{"compound": "β-ZrSi", "space_group": "Cmcm", "system": "(131) facet", "method": "DFT (PBE)", "surface energy σ [J/m^2]": 1.9}
{"compound": "Pt2PdGa", "space_group": "P4/mmm", "system": "(111) facet", "method": "r2SCAN meta-GGA", "surface energy σ [J/m^2]": 1.4}
{"compound": "KBaBe3P3", "space_group": "P4/nmm", "system": "(001) surface", "method": "r²SCAN+rVV10", "surface energy σ [J/m^2]": 0.1}
{"compound": "Ra2Pd2AgTl", "space_group": "Cm", "system": "(10-1) facet", "method": "r2SCAN meta-GGA", "surface energy σ [J/m^2]": 0.4}
{"compound": "Ba2Pd6Cd", "space_group": "R-3m", "system": "(0001) surface", "method": "r2SCAN meta-GGA", "surface energy σ [J/m^2]": 0.9}
{"compound": "ScVSi", "space_group": "P4/nmm", "system": "(001) facet", "method": "r2SCAN meta-GGA", "surface energy σ [J/m^2]": 1.1}
{"compound": "BaLaGa", "space_group": "Cmcm", "system": "(010) surface", "method": "r²SCAN+rVV10", "surface energy σ [J/m^2]": 0.3}
{"compound": "BaAcAg2", "space_group": "P21/m", "system": "(10-1) facet", "method": "r2SCAN meta-GGA", "surface energy σ [J/m^2]": 0.6}
{"compound": "ThPtAlGe2", "space_group": "I4mm", "system": "(100) facet", "method": "r²SCAN+rVV10", "surface energy σ [J/m^2]": 1.2}
{"compound": "ZrGa2Al", "space_group": "I4/mmm", "system": "(112) facet", "method": "r2SCAN meta-GGA", "surface energy σ [J/m^2]": 1.4}
{"compound": "LiY2Rh3", "space_group": "R-3m", "system": "(12-32) facet", "method": "r2SCAN meta-GGA", "surface energy σ [J/m^2]": 1.4}
{"compound": "CsAsO2", "space_group": "Pbcm", "system": "(100) facet", "method": "r²SCAN+rVV10", "surface energy σ [J/m^2]": 0.1}
{"compound": "HgSnCl6", "space_group": "P312", "system": "(11-20) surface", "method": "r²SCAN+rVV10", "surface energy σ [J/m^2]": 0.3}
{"compound": "LaCuC", "space_group": "P42/mmc", "system": "(001) facet", "method": "r2SCAN meta-GGA", "surface energy σ [J/m^2]": 1.3}
{"compound": "TlZrTe2", "space_group": "P3m1", "system": "(10-12) surface", "method": "r²SCAN+rVV10", "surface energy σ [J/m^2]": 0.3}
{"compound": "Ac2PoO2", "space_group": "I4/mmm", "system": "(105) surface", "method": "r²SCAN+rVV10", "surface energy σ [J/m^2]": 0.9}
{"compound": "LiCaAu", "space_group": "F-43m", "system": "(111) facet", "method": "r2SCAN meta-GGA", "surface energy σ [J/m^2]": 0.5}
{"compound": "CaLuAu2", "space_group": "Fm-3m", "system": "(331) surface", "method": "r2SCAN meta-GGA", "surface energy σ [J/m^2]": 0.9}
{"compound": "B4AsP3", "space_group": "P3m1", "system": "(11-21) facet", "method": "r2SCAN meta-GGA", "surface energy σ [J/m^2]": 1.9}
{"compound": "CuZnS2", "space_group": "P-4m2", "system": "(101) surface", "method": "r2SCAN meta-GGA", "surface energy σ [J/m^2]": 0.6}
{"compound": "LaLuAs", "space_group": "I4/mmm", "system": "(001) surface", "method": "r²SCAN+rVV10", "surface energy σ [J/m^2]": 0.9}
{"compound": "BaIn2SiTe6", "space_group": "I422", "system": "(101) facet", "method": "r²SCAN+rVV10", "surface energy σ [J/m^2]": 0.3}
{"compound": "Chevrel-phase HgMo6S8", "system": "(11-23) facet", "method": "r2SCAN meta-GGA", "remark": "perhaps lowered by a distortion", "surface energy σ [J/m^2]": 0.6}
{"compound": "Pd2B", "space_group": "I4/mcm", "system": "(100) facet", "method": "DFT (PBE)", "remark": "perhaps lowered by a distortion", "surface energy σ [J/m^2]": 1.1}
{"compound": "CsHf3ZrN5", "space_group": "R3m", "system": "(0001) facet", "method": "r²SCAN+rVV10", "surface energy σ [J/m^2]": 0.2}
{"compound": "defect chalcopyrite ZnGa2S4", "space_group": "I-4", "system": "(101) surface", "method": "r²SCAN+rVV10", "remark": "may be polar", "surface energy σ [J/m^2]": 0.7}
{"compound": "CaAlSi", "space_group": "P63/mmc", "system": "(10-12) facet", "method": "r2SCAN meta-GGA", "surface energy σ [J/m^2]": 0.8}
{"compound": "MgPd2Tl", "space_group": "Fm-3m", "system": "(110) facet", "method": "r²SCAN+rVV10", "surface energy σ [J/m^2]": 1.1}
{"compound": "BaLa3", "space_group": "Pm-3m", "system": "(110) facet", "method": "DFT (PBE)", "surface energy σ [J/m^2]": 0.6}
{"compound": "KZn3AlS5", "space_group": "Pmn21", "system": "(010) facet", "method": "r²SCAN+rVV10", "surface energy σ [J/m^2]": 0.4}
{"compound": "CaLuAg2", "space_group": "Fm-3m", "system": "(110) facet", "method": "r2SCAN meta-GGA", "surface energy σ [J/m^2]": 0.9}
{"compound": "CeMg2Si2-type BaPd2As2", "system": "(001) facet", "method": "r2SCAN meta-GGA", "surface energy σ [J/m^2]": 0.6}